Calculated properties

When orthorhombic AuCuO (Cmme) is calculated with HSEsol, the computed band gap is 1.27 eV.
We ran r2SCAN+rVV10 on monoclinic ordered Ta₀.₂₅Nb₀.₇₅As₀.₅P₀.₅ (Cm) and found that its N(E) within ~0.2 eV of EF is 0.156 states/eV per atom.
We ran PBEsol on trigonal MgO₃Zn₂ (P3m1) and found that its average volume per atom is 11.9 Å³ per atom.
We ran PBEsol on rhombohedral FeGaO₃ (R3̄) ([11̄00] axis strained uniaxially by -1.5%) and found that its average volume per atom is 9.8 Å³ per atom.
When tetragonal Ga₂LaO₆Y (P4/mmm) is calculated with PBEsol, the average volume per atom is 11.2 Å³ per atom.
When cubic HfO₄Si (F4̄3m) is calculated with HSE06@PBE, the computed smallest direct gap is 6.356 eV.
When a two-dimensional crystal of CrI₃ is calculated with SCAN, the ionisation energy is 5.98 eV.
When trigonal N₂TaW (P3m1) (biaxial ε∥ = +1.6%, (0001) plane) is calculated with PET-OMAD-S (machine-learned potential), the energy relative to the unstrained structure is 6.842 meV/atom and the ⟨σ∥⟩ (tension positive) is 5.490 GPa.
When a sheet of Sn2ZnO3 is calculated with vdW-DF-C09 (remark: doubtful: it relaxed to a cell whose proportions differ from the given one's by over 8%), the computed smallest direct gap is 2.597 eV.
We ran SevenNet-l3i5+D3(BJ) (machine-learned potential) on trigonal ordered Hf₀.₅Zr₀.₅S₂ (P3̄m1) (biaxial ε∥ = +1.5%, (0001) plane) and found that its energy relative to the unstrained structure is 4.643 meV/atom and its ⟨σ∥⟩ (tension positive) is 2.222 GPa.
We ran r2SCAN on tetragonal AlLaMgO₄ (I4mm) and found that its D_calc is 5.027 g/cm3, its average nearest-neighbor distance ⟨dNN⟩ is 1.876 angstrom, its unit cell dimension a is 3.822 angstrom, its unit cell dimension c is 11.50 angstrom and its average Al-site bond length (5 nearest neighbors) is 2.167 angstrom.
When monoclinic C₅NbTa₂W₂ (C2/m) is calculated with revTPSS, the computed band gap is 0.00 eV.